Simulation summary

LAK with a full core hole on r2SCAN geometries gives an O atom (neighbours Ga at 1.86 Å (which has 4 O), Ga at 1.86 Å (4 O), Ga at 1.88 Å (4 O)) in a-InGaZnO4 (low density, 5.24 g/cc) (quenched structure 7, no defects, broadening of 1 eV, energy axis shifted so the ZnO peak matches experiment) (remark: not checked against measurements; a learned potential made the glass) an oxygen K-shell absorption cross-section σ at the spectrum's only peak of 1.23 Mb.